Task: estimate the r2SCAN result for KYTi2O6 [P4/mmm, tetragonal].
Answer: density 4.589 g/cm³, mean distance to the nearest neighbour 2.081 Å, lattice constant a 3.872 Å, lattice constant c 7.718 Å and mean distance from the Ti site to its 6 nearest neighbours 1.944 Å